DFT results

crystal  symmetry  case  experiment  theory  remark  result
Mo8P5  #6  neutral Mo-site vacancy (site 3 of 8), supercell size: 26 atoms  -  DFT-PBEsol  -  average DOS within approximately ±0.4 eV of the Fermi level 0.613 states/eV per atom
Ba2LaAu  #99  Cd on the Au site, 1 out of 8  -  hybrid DFT (HSE06)  -  substitution energy E_sub 0.89 eV
Ge2SnTe4(110) surface  #12  thickness t = 7.7 Å  -  DFT-PBEsol  -  average DOS within approximately ±0.2 eV of the Fermi level 0.343 states/eV per atom
Ta5Nb5W2  #12  Zr on the Ta site (next to 6 Nb, 6 Ta and 2 W), 1 out of 15  -  HISS  -  average DOS within approximately ±0.4 eV of the Fermi level 0.924 states/eV per atom
PtCoO2 delafossite  -  Lu on the Pt site, 1 out of 7  -  hybrid DFT (HSE06)  -  substitution energy E_sub -3.91 eV
AlBNP  #156  Ge on the B site, 1 out of 9  -  SCAN  -  calculated maximum gap around the Fermi energy 1.557 eV; calculated occupied-unoccupied gap 0.000 eV
gallium-III(110) surface  #139  thickness t = 18.0 Å  Ga (Cmce): mean surface energy 0.77 J/m² (293 K)  hybrid DFT (HSE06)  doubtful: it includes the strain energy of another functional's geometry  surface energy γ 0.55 J/m²
Y5Sb3  P63/mcm  In substituting for Sb, 1 in 12  -  HSE03  -  average DOS within approximately ±0.4 eV of the Fermi level 0.668 states/eV per atom
In7AlAs5Sb3  Pm  neutral In vacancy (site 7 of 7), 32-atom cell  -  DFT (r2SCAN)  -  average outward relaxation of the first-neighbor shell around the defect -0.650 angstrom; displacement d_max of the most displaced host atom 2.384 angstrom
MgZnSe2  Pna21  (100) surface, 10.6 Å film  -  DFT-PBEsol  -  CBM depth below vacuum 3.80 eV
ScRuPb2O6  P21/c  neutral Sc-on-Pb antisite, 40-atom cell  -  DFT (LDA)  not the ground state  average DOS within approximately ±0.4 eV of the Fermi level 0.414 states/eV per atom; spin polarization around the Fermi energy -9.31 %; total magnetization of the cell 8.434 μB; highest spin magnetic moment among all atomic sites 1.316 μB
Hf9Se2S16  #160  two widely spaced dopants  -  rVV10  -  E(pair) − E(isolated defects) -0.006 eV
VMo(110) surface  #227  thickness t = 4.3 Å  -  r2SCAN+D3(BJ)-ATM  -  average DOS within approximately ±0.2 eV of the Fermi level 1.440 states/eV per atom
In3GaN2As2  #38  -  -  EV93  -  average DOS within approximately ±0.4 eV of the Fermi level 0.133 states/eV per atom
Sr2In3GaO8  #166  -  -  DFT-PBEsol  -  electron band mass 0.28 m_e
CoPt3  #123  -  -  MEAM (force field)  -  incompressibility 256 GPa
La3ScPd12  #123  neutral Pd-site vacancy (site 5 of 5), 32-atom cell, chemical potentials of the pure elements  -  DFT-PBEsol  -  energy of formation 1.52 eV
Sn3Ge8Si  Pmm2  Al substituting for Ge (site 5 of 8), 1 in 16  -  hybrid DFT (HSE06)  -  calculated occupied-unoccupied gap 0.000 eV
Ti2Ni(101) surface  #140  thickness t = 13.2 Å  -  SevenNet-0 (machine-learned potential)  -  surface energy γ 1.75 J/m²
calcium nitride fluoride (Ca2NF)  #227  (001) surface, thickness t = 9.9 Å  -  hybrid DFT (HSE06)  -  calculated VBM–CBM gap 2.11 eV
Mg2Ta2O7(010) surface  #2  thickness t = 5.1 Å  -  hybrid DFT (HSE06)  -  mean nearest-neighbour distance 1.895 angstrom; distance between the top and bottom atomic planes of the slab 4.080 angstrom; shortest interatomic distance 1.826 angstrom
SnSi5  P1  -  -  GW (G0W0 from HSE06)  -  calculated maximum gap around the Fermi energy 0.696 eV; calculated occupied-unoccupied gap 0.696 eV
Y3RhNi(110) surface  #11  thickness t = 13.7 Å  -  hybrid DFT (HSE06)  -  WF 2.81 eV
Zn2AlIn3Si2N8  #5  -  -  hybrid DFT (HSE06)  -  ρ 5.762 g cm⁻³; mean nearest-neighbour distance 1.868 angstrom; cell parameter a 6.577 angstrom; unit-cell edge length b 8.926 angstrom; lattice constant c 6.582 angstrom; interaxial angle β in the conventional cell 90.01 degrees